Calculated properties

When MoO2Cl2 adsorbed on Mo(110) precovered with 10.7 NH per nm² (1.12 nm² cell) is calculated with rev-vdW-DF2 (remark: this method missed its lab check on clean surfaces; the layer rearranges into a higher form than its reference, and a lower one may exist), the binding energy to the surface (negative if bound) is -2.73 eV. When HNMe2 adsorbed on bare monoclinic HfO2(-111) (coverage 0.76 per nm², intact) is calculated with RPA@PBEsol//r²SCAN+rVV10 (remark: not checked against measurements), the ΔE_ads (negative means binding) is -1.56 eV. When AlMe2Cl adsorbed on α-cristobalite SiO2(101) with 4.9 F per nm² (coverage 0.61 per nm², intact) is calculated with HSE06-D3//r²SCAN+rVV10 (remark: not checked against measurements; counts from the monomer, though the vapour can be largely dimers), the ΔE_ads (negative means binding) is -0.65 eV. When SiMe3(OEt) adsorbed on Si(100)-(2×1), with one Cl on each dimer atom (coverage 0.85 per nm², intact) is calculated with r²SCAN+rVV10 (remark: not checked against measurements), the ΔE_ads (negative means binding) is -0.42 eV. When AlEt3 adsorbed on hydroxylated α-Al2O3(0001), with 15.3 bridging OH per nm² (coverage 0.73 per nm², intact) is calculated with ωB97M-V//r²SCAN+rVV10 (remark: not checked against measurements; counts from the monomer, though the vapour can be largely dimers), the ΔE_ads (negative means binding) is -1.86 eV. When Ru(PhEt)(chd) adsorbed on Ru(0001) precovered with 3.8 NH per nm² (1.59 nm² cell, PhEt: ethylbenzene, chd: 1,3-cyclohexadiene) is calculated with RPBE//rev-vdW-DF2 (remark: the same calculation in rev-vdW-DF2 missed its lab check on clean surfaces), the binding energy to the surface (negative if bound) is 1.11 eV and the E_ads − E_ads(clean surface), positive if weaker is 0.72 eV. When CH2CHCHCO adsorbed on the Rh(211) surface is calculated with r²SCAN+rVV10//rev-vdW-DF2 (remark: the same calculation in rev-vdW-DF2 missed its lab check; the slab's lower magnetic state isn't used), the binding energy to the surface (negative if bound) is -3.66 eV and the E_form (ref. CH4(g), H2O(g), H2(g)) is 3.52 eV. When HNMe2 adsorbed on bare monoclinic ZrO2(-111) (coverage 0.75 per nm², intact) is calculated with HSE06-D3//r²SCAN+rVV10, the ΔE_ads (negative means binding) is -1.58 eV.